Computed values

hexagonal MoWS2Te2 (P-6m2, hexagonal), +1.5% biaxial strain in the (0001) plane
functional: PBE+D3(BJ)
strain energy per atom: 6.147 meV atom⁻¹
mean in-plane normal stress in the tension-positive convention: 3.229 GPa

monoclinic Mg2Zn3O5 (Cm, monoclinic), +1% uniaxial strain along [100]
functional: SevenNet-l3i5 (machine-learned potential)
strain energy per atom: 0.590 meV atom⁻¹
applied uniaxial stress (σ > 0 for tension): 1.537 GPa

tetragonal MgHgZn2Te4 (P-4m2, tetragonal), -2.25% uniaxial strain along [100]
functional: PET-OMat-S (machine-learned potential)
strain energy per atom: 2.366 meV atom⁻¹
applied uniaxial stress (σ > 0 for tension): -1.063 GPa

tetragonal lead zirconate titanate 50/50 (I4/m, tetragonal), +0.8% biaxial strain in the (001) plane
functional: GGA-PBEsol
strain energy per atom: 1.288 meV atom⁻¹
mean in-plane normal stress in the tension-positive convention: 2.255 GPa

trigonal lithium calcium orthosilicate (P3121, trigonal), +1.2% uniaxial strain along [0001]
functional: GGA-PBEsol
strain energy per atom: 0.712 meV atom⁻¹
applied uniaxial stress (σ > 0 for tension): 2.065 GPa

monoclinic Ga4P3N (Cm, monoclinic), +2.4% biaxial strain in the (010) plane
functional: GGA-PBE
strain energy per atom: 11.87 meV atom⁻¹
mean in-plane normal stress in the tension-positive convention: 4.256 GPa

zincblende mercury(II) telluride, +2.4% uniaxial strain along [001]
functional: GGA-PBEsol
strain energy per atom: 1.333 meV atom⁻¹
applied uniaxial stress (σ > 0 for tension): 0.558 GPa

monoclinic yttrium orthoniobate (P21/c, monoclinic), +2.4% uniaxial strain along [001], other dimensions held
functional: GGA-PBE
strain energy per atom: 5.846 meV atom⁻¹
applied uniaxial stress (σ > 0 for tension): 6.130 GPa

MgZnSe2 (R-3m), +2% uniaxial strain along [0001]
functional: PET-OMat-S (machine-learned potential)
strain energy per atom: 2.203 meV atom⁻¹
applied uniaxial stress (σ > 0 for tension): 1.806 GPa

Ba2ZrTiO6 (P4/mmm), -1.6% biaxial strain in the (110) plane
functional: rigid-ion Morse (force field)
strain energy per atom: 6.960 meV atom⁻¹
mean in-plane normal stress in the tension-positive convention: -5.245 GPa

1T-hafnium(IV) sulfide (P-3m1, trigonal), +0.8% biaxial strain in the (0001) plane
functional: LDA
strain energy per atom: 1.293 meV atom⁻¹
mean in-plane normal stress in the tension-positive convention: 1.383 GPa

HfZrSn2Te8, sheet, +1.5% biaxial strain in its plane
functional: PET-OMat-S (machine-learned potential)
strain energy per atom: 3.023 meV atom⁻¹
mean in-plane stress (σ_xx + σ_yy)/2 (negative in compression): 0.648 N/m

rhombohedral Hf2Zr3O10 (R-3m, rhombohedral), +3% biaxial strain in the (11-20) plane
functional: SevenNet-l3i5+D3(BJ) (machine-learned potential)
strain energy per atom: 23.19 meV atom⁻¹
mean in-plane normal stress in the tension-positive convention: 11.26 GPa

trigonal NbWMo2S8 (P3m1, trigonal), +0.75% biaxial strain in the (0001) plane
functional: PBE+D3(BJ)
strain energy per atom: 1.509 meV atom⁻¹
mean in-plane normal stress in the tension-positive convention: 2.018 GPa

hexagonal molybdenum mononitride (P63/mmc, hexagonal), +1.6% uniaxial strain along [0001]
functional: GGA-PBEsol
strain energy per atom: 5.316 meV atom⁻¹
applied uniaxial stress (σ > 0 for tension): 10.84 GPa

orthorhombic CuBiSeCl2 (Cmcm, orthorhombic), +2.4% biaxial strain in the (001) plane
functional: r2SCAN+D3(BJ)
strain energy per atom: 3.868 meV atom⁻¹
mean in-plane normal stress in the tension-positive convention: 1.226 GPa